Simulation summary

According to r2SCAN, Ti2Cr2C3(001) surface (space group C2/m) (9.6 Å film) (remark: doubtful: the cells may be in different spin or electronic states, so their differences needn't come from the stated change) has a minimum distance between any two atoms of 1.909 angstrom.
According to r²SCAN+SOC, a neutral Nb vacancy defect (Vac_Nb) (site 4 of 4) in Ta2Nb4As3P3 (space group Cm) (36-atom cell, from the pure elements) (remark: doubtful: it includes the strain energy of another functional's geometry) has a formation energy of 4.1 eV.
According to HSE06, a 2D form of SnGeBi4Te8 has an electron affinity χ of 4.2 eV.
According to HLE17, In7GaP5As3 (space group P3m1) has a calculated widest band gap in the vicinity of the Fermi level of 0.363 eV and a calculated HOMO-LUMO gap of 0.363 eV.
At the r²SCAN+D3(BJ) level, Ga4TeSe2S (space group P3m1) shows a lattice parameter along the a axis of 3.799 angstrom and a c-axis length of 16.07 angstrom.
According to HSE06, LaFeO3(11-20) surface (space group R-3c) (8.2 Å film) (remark: doubtful: it includes the strain energy of another functional's geometry) has a γ_surf of 0.9 J/m².
At the PBEsol level, ZrMn4In (space group F-43m) shows a D(E) averaged from about 0.4 eV below to about 0.4 eV above EF of 1.269 states/eV per atom, a DOS spin polarization near EF of 28.19 % and a maximum spin magnetic moment on a single atom of 0.583 μB.
According to PBEsol, Sc2ZrPd3(110) surface (space group P4/mmm) (6.8 Å film) has a γ_surf of 1.4 J/m².
At the TPSS level, a neutral Sn-on-Li antisite in LiSnAs (space group R-3m) (24-atom cell, from the pure elements) shows a formation energy of 2.2 eV.
According to r2SCAN, Ag substituting for Cu (next to 3 Co and 9 Cu) in CoNi4Cu3 (space group P3m1) (8.33% Ag) (remark: doubtful: differences from other cells or methods may come from unequal k-meshes, smearings or other settings) has a cell spin magnetic moment of 17.45 μB.
At the sX-LDA level, Pb2HgO2Cl2(010) surface (space group C2/m) (3.9 Å film) shows an electron affinity χ of 3.1 eV.
At the r2SCAN level, Pb2SnSTeSe (space group Cmcm) shows an electron effective mass of 0.19 m0.